Simulation summary

Task: estimate the r2SCAN result for monoclinic Y2GaSi2 (C2/m).
Answer: ⟨ε2^inter⟩ (800–2500 nm) 31

Task: estimate the r2SCAN result for Rh3Zn2Ga (P4/mmm).
Answer: ⟨ε2^inter⟩ (800–2500 nm) 15